DFT results

[PBEsol] Ti2VSi2Ge (Cmmm): elastic Debye temperature = 427.0 K
[PBEsol] VNi (P4/mmm, no. 123): elastic Debye temperature = 505.6 K
[PBEsol] Sc3ZrO (Cm, no. 8): elastic Debye temperature = 418.5 K
[PET-MAD-S 1.6 (machine-learned potential)] Y6AsS5 (C2/m, no. 12): elastic Debye temperature = 349.5 K